- MnHfO4 in P2/c, monoclinic: hybrid DFT (HSE06) (remark: not the ground state) maximum local spin moment 2.685 Bohr magnetons
- MnCaF6 in C2/m, monoclinic, (1 0 0) facet, 3.9 Å film: DFT (PBEsol) (remark: doubtful: the result may have an error that comes from the set-up or the analysis) maximum local spin moment 2.419 Bohr magnetons
- NiCuSrF6 in C2, monoclinic: r²SCAN+rVV10 maximum local spin moment 1.755 Bohr magnetons
- VMo3SeTe7 in P3m1, trigonal: r²SCAN+rVV10 maximum local spin moment 1.175 Bohr magnetons